Relaxed structures from a DFT study of these cases:
- Mo(CO)6 adsorbed on TiN(111), with a full layer of NH in the places of the next N
- the reaction Mo(CO)6 → Mo(CO)5* + CO on TiN(111), with a full layer of NH in the places of the next N

They can include metastable forms and reference structures, such as a clean host or a free molecule. Learned potentials proposed many of the starting structures, and made any amorphous part.

A slab (C5H12MoN48O17Ti48), relaxed in r2SCAN+rVV10 with the first 48 atoms held:
131
Lattice="10.3475 0 0 -5.1737 8.9612 0 0 0 32.5" pbc="T T F"
O 1.725 0 6
O 6.898 0 6
O -0.862 1.494 6
O 4.311 1.494 6
O 1.725 2.987 6
O 6.898 2.987 6
O -0.862 4.481 6
O 4.311 4.481 6
O -3.449 5.974 6
O 1.725 5.974 6
O -0.862 7.468 6
O 4.312 7.468 6
Ti 3.449 0 6.95
Ti 8.623 0 6.95
Ti 0.862 1.494 6.95
Ti 6.036 1.494 6.95
Ti -1.725 2.987 6.95
Ti 3.449 2.987 6.95
Ti 0.862 4.481 6.95
Ti 6.036 4.481 6.95
Ti -1.725 5.974 6.95
Ti 3.449 5.974 6.95
Ti -4.311 7.468 6.95
Ti 0.862 7.468 6.95
N 0 0 8.17
N 5.174 0 8.17
N 2.587 1.494 8.17
N 7.761 1.494 8.17
N 0 2.987 8.17
N 5.174 2.987 8.17
N -2.587 4.481 8.17
N 2.587 4.481 8.17
N 0 5.974 8.17
N 5.174 5.974 8.17
N -2.587 7.468 8.17
N 2.587 7.468 8.17
Ti 1.725 0 9.389
Ti 6.898 0 9.389
Ti -0.862 1.494 9.389
Ti 4.311 1.494 9.389
Ti 1.725 2.987 9.389
Ti 6.898 2.987 9.389
Ti -0.862 4.481 9.389
Ti 4.311 4.481 9.389
Ti -3.449 5.974 9.389
Ti 1.725 5.974 9.389
Ti -0.862 7.468 9.389
Ti 4.312 7.468 9.389
N 3.449 0 10.611
N 8.623 0 10.61
N 0.862 1.494 10.611
N 6.036 1.494 10.61
N -1.724 2.988 10.611
N 3.45 2.987 10.61
N 0.862 4.481 10.61
N 6.037 4.481 10.611
N -1.724 5.975 10.61
N 3.449 5.974 10.61
N -4.311 7.467 10.612
N 0.862 7.468 10.61
Ti 0 0.001 11.834
Ti 2.586 1.494 11.832
Ti 7.76 1.494 11.832
Ti 0.004 2.992 11.833
Ti 5.175 2.989 11.832
Ti -2.586 4.483 11.834
Ti 2.588 4.481 11.827
Ti 0 5.974 11.832
Ti 5.169 5.974 11.833
Ti -2.585 7.468 11.835
Ti 2.59 7.468 11.83
Ti 0.003 8.958 11.831
N 6.9 0.003 13.049
N 4.311 1.495 13.047
N 1.724 2.984 13.049
N 4.314 4.48 13.049
N 1.725 5.974 13.047
N 4.313 7.469 13.05
N 1.724 0.001 13.053
N -0.862 1.492 13.05
N 6.898 2.987 13.051
N -0.864 4.482 13.05
N -3.448 5.974 13.054
N -0.865 7.467 13.052
Ti 3.45 0.004 14.29
Ti 0.864 1.493 14.296
Ti 6.035 1.497 14.29
Ti -1.722 2.987 14.284
Ti 3.446 2.996 14.288
Ti 0.862 4.482 14.283
Ti 6.038 4.48 14.295
Ti -1.715 5.976 14.305
Ti 3.447 5.975 14.283
Ti -4.311 7.467 14.291
Ti 0.86 7.473 14.281
Ti 3.446 8.957 14.298
N 5.173 0.006 15.345
N 0.001 2.986 15.346
N 0.001 0.001 15.353
N 2.589 1.497 15.356
N 7.761 1.495 15.353
N 5.175 2.988 15.351
N -2.586 4.478 15.356
N 2.583 4.491 15.353
N 0.001 5.976 15.355
N 5.173 5.973 15.351
N -2.587 7.471 15.356
N 2.585 7.466 15.35
H 5.164 0.012 16.36
H 2.607 1.497 16.372
H 7.759 1.501 16.369
H -0.032 2.98 16.36
H 5.162 2.966 16.366
H 2.59 4.408 16.379
H -2.569 4.464 16.371
H 0.07 5.977 16.373
H 5.163 5.966 16.366
H -2.589 7.48 16.372
H 2.567 7.461 16.374
H 5.177 8.941 16.368
O 4.214 3.251 18.527
O -0.272 3.846 18.503
C 3.513 4.164 18.501
C 0.646 4.541 18.485
Mo 2.265 5.78 18.494
C 3.874 7.034 18.454
C 1.015 7.389 18.461
O 4.781 7.743 18.455
O 0.307 8.297 18.483
C 2.261 5.811 20.436
O 2.257 5.828 21.586

A slab (C5H12MoN48O17Ti48), relaxed in r2SCAN+rVV10 with the first 48 atoms held:
131
Lattice="10.3475 0 0 -5.1737 8.9612 0 0 0 32.5" pbc="T T F"
O 1.725 0 6
O 6.898 0 6
O -0.862 1.494 6
O 4.312 1.494 6
O 1.725 2.987 6
O 6.898 2.987 6
O -0.862 4.481 6
O 4.312 4.481 6
O -3.449 5.974 6
O 1.725 5.974 6
O -0.862 7.468 6
O 4.312 7.468 6
Ti 3.449 0 6.95
Ti 8.623 0 6.95
Ti 0.862 1.494 6.95
Ti 6.036 1.494 6.95
Ti -1.725 2.987 6.95
Ti 3.449 2.987 6.95
Ti 0.862 4.481 6.95
Ti 6.036 4.481 6.95
Ti -1.725 5.974 6.95
Ti 3.449 5.974 6.95
Ti -4.312 7.468 6.95
Ti 0.862 7.468 6.95
N 0 0 8.169
N 5.174 0 8.169
N 2.587 1.494 8.169
N 7.761 1.494 8.169
N 0 2.987 8.169
N 5.174 2.987 8.169
N -2.587 4.481 8.169
N 2.587 4.481 8.169
N 0 5.974 8.169
N 5.174 5.974 8.169
N -2.587 7.468 8.169
N 2.587 7.468 8.169
Ti 1.725 0 9.389
Ti 6.898 0 9.389
Ti -0.862 1.494 9.389
Ti 4.312 1.494 9.389
Ti 1.725 2.987 9.389
Ti 6.898 2.987 9.389
Ti -0.862 4.481 9.389
Ti 4.312 4.481 9.389
Ti -3.449 5.974 9.389
Ti 1.725 5.974 9.389
Ti -0.862 7.468 9.389
Ti 4.312 7.468 9.389
N 3.449 0.001 10.608
N 0.862 1.497 10.613
N 6.035 1.491 10.609
N -1.723 2.986 10.61
N 3.446 2.99 10.613
N 0.862 4.483 10.614
N 6.036 4.481 10.606
N -1.722 5.975 10.611
N 3.451 5.974 10.614
N -4.31 7.469 10.609
N 0.863 7.465 10.613
N 3.45 8.959 10.609
Ti 10.346 -0.001 11.829
Ti 2.588 1.49 11.829
Ti 7.76 1.488 11.825
Ti 0 2.995 11.842
Ti 5.176 2.991 11.824
Ti 2.578 4.482 11.846
Ti 7.76 4.48 11.826
Ti 0.002 5.973 11.845
Ti 5.184 5.974 11.833
Ti -2.582 7.474 11.83
Ti 2.585 7.469 11.838
Ti -0.006 8.959 11.834
N 6.899 -0.001 13.047
N -0.862 1.492 13.046
N 4.309 1.492 13.045
N 6.896 2.986 13.042
N 4.313 4.48 13.046
N -3.443 5.973 13.046
N 4.315 7.469 13.049
N 1.727 0 13.05
N 1.715 2.998 13.064
N -0.855 4.48 13.057
N 1.717 5.972 13.069
N -0.86 7.468 13.053
Ti -1.746 5.959 14.248
Ti 8.636 0.009 14.289
Ti 0.872 1.498 14.288
Ti 6.04 1.486 14.271
Ti 3.456 2.979 14.28
Ti 8.613 2.99 14.269
Ti 6.027 4.476 14.285
Ti 3.458 5.984 14.28
Ti -4.308 7.467 14.281
Ti 0.877 7.472 14.286
Ti -1.72 8.947 14.293
Ti 0.851 4.501 14.364
N 7.761 1.495 15.35
N -0.01 2.974 15.349
N 5.176 2.982 15.35
N 2.612 4.471 15.339
N 7.756 4.476 15.339
N 2.604 7.483 15.338
N 0.002 8.959 15.349
N 0.009 0.001 15.354
N 2.594 1.487 15.35
N 5.178 5.972 15.351
N -2.574 7.455 15.364
N 0.041 5.971 15.469
H -0.596 6.325 16.191
H 7.682 4.462 16.349
H 2.541 7.52 16.349
H 5.16 0.096 16.357
H 2.584 1.487 16.365
H 7.743 1.507 16.365
H -0.121 2.945 16.356
H 5.18 2.972 16.365
H 2.662 4.475 16.351
H 5.168 5.987 16.366
H -2.66 7.481 16.377
H -5.164 8.957 16.369
Mo 0.635 5.613 18.101
C 1.209 3.651 18.157
C 2.62 6.105 18.17
O 1.558 2.572 18.338
C -1.311 5.056 18.362
O 3.728 6.336 18.371
C 0.128 7.573 18.358
O -2.376 4.734 18.646
O -0.135 8.656 18.635
C 0.763 5.542 20.04
O 0.828 5.506 21.189
